Formula; Space group; System; Theory; Remark; Result; lab value
TlGaF6; R-3; -; GW (G₀W₀@r2SCAN); -; calculated band gap 6.04 eV; -
Mg4ZnCdO6; C2; +1% uniaxial strain along [010]; DFT-HSE06; -; calculated band gap 3.65 eV; -
Mn5Pb2Al; I4/mmm; -; PBEsol+SOC; -; "density of states within about 0.2 eV of the Fermi level 0.947 states/eV per atom; largest spin moment on one atom 2.843 μB; largest orbital moment on one atom, in size 0.043 μB"; -
In4Ga2Se5S; P3m1; +2.4% uniaxial strain along [1-100], other dimensions held; B3PW91; doubtful: a control may not isolate what it is meant to, or may not be quite as described; calculated smallest direct gap 1.313 eV; -
CaCoF5; C2/m; -; DFT-HSE06; -; calculated band gap 4.41 eV; -
B19 WIr; Pmma; +1.2% uniaxial strain along [001]; r2SCAN+D3(BJ); doubtful; mean Fermi velocity 5.582 10⁵ m/s; -
SmMn2Ga2; I4/mmm; -; DFT-PBEsol; not the ground state; "density 7.561 g/cm³; mean distance to the nearest neighbour 2.592 Å; lattice constant a 3.974 Å; lattice constant c 11.12 Å; mean distance from the Ga site to its 5 nearest neighbours 2.500 Å"; -
FeCo9Pt2; P3m1; +1% biaxial strain in the (11-20) plane; MACE-MPA-0 (machine-learned potential); -; "energy relative to the unstrained cell 2.666 meV/atom; mean in-plane stress, positive in tension 3.496 GPa"; -
Hf3PtSe8; P-3m1; -; rev-vdW-DF2; -; formation energy -1.10 eV per atom; -
W2FeB2; P4/mbm; +0.5% uniaxial strain along [001]; PBEsol+DMFT; -; "largest lasting moment of a d shell in the paramagnet 1.374 μB; largest instantaneous moment of a d shell 2.066 μB"; -
ZrSn3S7Te; P3m1; +0.8% uniaxial strain along [1-100]; r2SCAN+rVV10; -; "density of states within about 0.4 eV of the Fermi level 0.159 states/eV per atom; energy relative to the unstrained cell 0.437 meV/atom; uniaxial stress, positive in tension 0.810 GPa"; -
Sc4TiCd5; P4/mmm; -; DFT-PBEsol; -; volume 20.5 Å³ per atom; -
Ta4Pt3; P6/mmm; -; DFT-HSE06; -; calculated band gap 0.00 eV; -
Rb2SrSn2Se4; C2/m; -; SG4; -; calculated band gap 0.68 eV; -
TiWAl10; P312; +1.5% biaxial strain in the (0001) plane, other dimensions held; rVV10; doubtful; largest spin moment on one atom 0.062 μB; -
HP-clinoenstatite MgSiO3; -; +2% biaxial strain in the (100) plane; mBEEF; -; "reflectance at 589 nm 5.714 %; refractive index at 589 nm 1.628; extinction coefficient at 589 nm 0.000; refractive index at 193 nm 1.841; extinction coefficient at 193 nm 0.033"; unstrained MgSiO3 (phase not stated): refractive index = 1.65 (at 589 nm)